First-principles data

compound & symmetry & method & isotropic shear modulus μ (Hill approximation) [GPa] & aggregate Young's modulus Y (VRH) [GPa] & isotropic Poisson ratio (VRH) \\
\hline
ordered Hf$_{0.5}$Zr$_{0.5}$S$_2$ & P-1, #2 & PBE+D3(BJ) & 28.03 & 67.93 & 0.212 \\